Formula, Space group, System, Functional, Remark, Lowest zone-center optical phonon frequency (negative if imaginary) [cm⁻¹]
fluorite calcium difluoride, -, -, WC, -, 255.7
Co3Ni4Fe, No. 10, -, EAM (force field), -, 122.2
MgHgO2, No. 38, -, MACE-MPA-0 (machine-learned potential), -, 42.31
2H-tungsten(IV) selenide, -, 3 GPa, GFN1-xTB (tight binding), -, 31.72
tetragonal BaTiO3, P4mm, -, r2SCAN+D3(BJ), -, -121.2
Al2Cu, No. 164, [1-100] axis strained uniaxially by +1.5%, EAM (force field), doubtful: it relaxed to a cell whose proportions differ from the given one's by over 8%, 138.6
MgHgZn2O4, No. 8, -, MACE-MPA-0 (machine-learned potential), -, 33.83
Be3In, No. 187, -, PBEsol, -, 59.54
Cd2SeTe, No. 160, -, PET-MAD-S 1.6+D3(BJ) (machine-learned potential), -, 30.41
Pb3ZnO4, No. 123, -, rVV10, -, -233.9
CdCl2-type cobalt dichloride, -, "uniaxially strained by +1.6% along [11-20], zero transverse strain", vdW-DF-C09, -, 163.6
orthorhombic zinc monoantimonide, No. 61, [100] axis strained uniaxially by -1%, MACE-MPA-0+D3(BJ) (machine-learned potential), -, 32.86
SiGe, No. 156, +3% (0001) biaxial strain, GFN1-xTB (tight binding), -, 50.65
HfZrNb2O8, P2/m, -, MACE-MPA-0 (machine-learned potential), -, -164.0
GeSi3, No. 160, -1.2% (0001) biaxial strain, Tersoff (force field), -, 147.1
zinc-blende boron monophosphide, -, -3% (001) biaxial strain, PBEsol, -, 846.3
FePd3B2, No. 42, -, SevenNet-l3i5 (machine-learned potential), not the ground state, -163.8
Pb2WMoO8, I-4, -, PET-OMat-S (machine-learned potential), -, 50.24
CdZn3O4, No. 8, -, MACE-MPA-0 (machine-learned potential), -, 63.03
In2Ga3BSb6, No. 25, -, PET-OMat-S (machine-learned potential), -, 34.83
NbO2 (niobium(IV) oxide), No. 136, lattice parameters set to VO2 values, PBE, -, -221.3
SrInBi, No. 194, -, PET-OMAD-S (machine-learned potential), -, -30.35
Hf3TiCN3, No. 107, -, MACE-MPA-0 (machine-learned potential), -, 132.2
Hf2Ru2VN5, No. 139, -, PET-OMat-S (machine-learned potential), -, -183.4